Simulation summary

## Cs3TlSb2 (space group Ibam, No. 72), temperature: 300
Boltzmann equation in PET-MAD, on a structure that the potential relaxed and DFT didn't results
mean phonon thermal conductivity κph at 300 K from the Peierls-Boltzmann equation with a learned interatomic potential: 0.31 W m⁻¹ K⁻¹
MLIP-BTE lattice thermal conductivity κL in the best-conducting direction at 300 K: 0.39 W m⁻¹ K⁻¹
phonon thermal conductivity κph in the direction where it is lowest, from the Boltzmann equation with an ML potential at 300 K: 0.23 W m⁻¹ K⁻¹
ratio of maximum to minimum directional lattice thermal conductivity at 300 K from the Boltzmann transport equation with a machine learning interatomic potential: 1.68
direction-averaged LTC in the isotopically pure limit at 300 K (MLP-based phonon BTE): 0.31 W m⁻¹ K⁻¹
mean ratio of phonon linewidth to phonon frequency at 300 K from the Boltzmann equation with MLIP force constants: 4.80 %

## zinc silicate (space group I-42d, No. 122), temperature: 300
Boltzmann equation in PET-MAD, on a structure that the potential relaxed and DFT didn't results
mean phonon thermal conductivity κph at 300 K from the Peierls-Boltzmann equation with a learned interatomic potential: 10.97 W m⁻¹ K⁻¹
MLIP-BTE lattice thermal conductivity κL in the best-conducting direction at 300 K: 11.43 W m⁻¹ K⁻¹
phonon thermal conductivity κph in the direction where it is lowest, from the Boltzmann equation with an ML potential at 300 K: 10.74 W m⁻¹ K⁻¹
ratio of maximum to minimum directional lattice thermal conductivity at 300 K from the Boltzmann transport equation with a machine learning interatomic potential: 1.06
direction-averaged LTC in the isotopically pure limit at 300 K (MLP-based phonon BTE): 11.27 W m⁻¹ K⁻¹
mean ratio of phonon linewidth to phonon frequency at 300 K from the Boltzmann equation with MLIP force constants: 1.24 %

## RhIrS3 (space group R-3, No. 148), temperature: 300
Boltzmann equation in PET-MAD, on a structure that the potential relaxed and DFT didn't results
mean phonon thermal conductivity κph at 300 K from the Peierls-Boltzmann equation with a learned interatomic potential: 19.01 W m⁻¹ K⁻¹
MLIP-BTE lattice thermal conductivity κL in the best-conducting direction at 300 K: 20.00 W m⁻¹ K⁻¹
phonon thermal conductivity κph in the direction where it is lowest, from the Boltzmann equation with an ML potential at 300 K: 17.02 W m⁻¹ K⁻¹
ratio of maximum to minimum directional lattice thermal conductivity at 300 K from the Boltzmann transport equation with a machine learning interatomic potential: 1.18
direction-averaged LTC in the isotopically pure limit at 300 K (MLP-based phonon BTE): 19.17 W m⁻¹ K⁻¹
mean ratio of phonon linewidth to phonon frequency at 300 K from the Boltzmann equation with MLIP force constants: 0.45 %

## ZnGa2SnN4 (space group I-42m, No. 121), temperature: 300, grain: 20
Boltzmann equation in PET-MAD, on a structure that the potential relaxed and DFT didn't results
mean phonon thermal conductivity κph at 300 K from the Peierls-Boltzmann equation with a learned interatomic potential: 71.74 W m⁻¹ K⁻¹
MLIP-BTE lattice thermal conductivity κL in the best-conducting direction at 300 K: 73.60 W m⁻¹ K⁻¹
phonon thermal conductivity κph in the direction where it is lowest, from the Boltzmann equation with an ML potential at 300 K: 68.02 W m⁻¹ K⁻¹
ratio of maximum to minimum directional lattice thermal conductivity at 300 K from the Boltzmann transport equation with a machine learning interatomic potential: 1.08
direction-averaged LTC in the isotopically pure limit at 300 K (MLP-based phonon BTE): 83.36 W m⁻¹ K⁻¹
mean ratio of phonon linewidth to phonon frequency at 300 K from the Boltzmann equation with MLIP force constants: 0.31 %